Simulation summary

- TiZrHf$_{2}$N$_{4}$ in R$\bar{3}$m: DFT-PBEsol bulk modulus B 276 GPa
- Y$_{2}$Se$_{2}$Te in Immm: HSE12 bulk modulus B 43 GPa